Crystal, Symmetry, Method, Remark, Directional harmonic mean hole mass ⟨1/m_h*⟩⁻¹ [m₀]
In2S2Te, I41md, r²SCAN+D3(BJ), doubtful, 2.273
VTaSr3O8, #160, r²SCAN+D3(BJ)-ATM, doubtful, 2.455